DFT results

Task: estimate the r²SCAN result for Be1 Se3 Te1 Zn3 in P3m1.
Answer: lowest zone-center optical phonon frequency (negative if imaginary) 39.51 cm-1, Tr(κ_L)/3 at room temperature 9.146 W/(m K), κ_lat ⊥ c at room temperature 10.01 W/(m K) and mean κ_lat of the monoisotopic crystal at room temperature 9.485 W/(m K)

Q: What does HSE06 give for YPdP in P63/mmc?
A: The lowest zone-center optical phonon frequency (negative if imaginary) is 46.40 cm-1.